First-principles data

| Formula | Symmetry | System | Functional | Remark | Result |
|---|---|---|---|---|---|
| rhombohedral BaTiO3 | - | Be_{Ti} defect, in the growth that favours it most, with chemical potentials relative to the elements of -4.85 eV for Be and -8.9 eV for Ti | r2SCAN with HSE06 band edges | not checked against measurements | formation energy E_f of the defect with charge +2 for a Fermi level at the top of the valence band 1.08 eV; formation energy E_f of the defect with charge +1 for a Fermi level at the top of the valence band 2.01 eV; formation energy E_f of the defect with charge -2 for a Fermi level at the top of the valence band 5.25 eV; formation energy (EF = Eg/2) 1.29 eV |
| B1 PbSe | - | Al_{Pb} defect, with chemical potentials relative to the elements of 0 eV for Al and 0 eV for Pb | r2SCAN+rVV10 with HSE06 band edges | not checked against measurements | formation energy E_f of the defect with charge +1 for a Fermi level at the top of the valence band -0.33 eV; formation energy (EF = Eg/2) 0.03 eV |
| alpha-AlF3 | R-3c | interstitial Ag, with the pure elements as reservoirs | HSE06 | a lower state may be missing; the guest may have taken a host atom's site; not checked against measurements | formation energy E_f of the defect with charge -1 for a Fermi level at the top of the valence band 15.20 eV |
| Si2CN4 | Aea2 | Ru on Si's site, with the pure elements as reservoirs | HSE06 | a hybrid suits this metal reservoir poorly; not checked against measurements | formation energy E_f of the defect with charge -3 for a Fermi level at the top of the valence band 18.53 eV |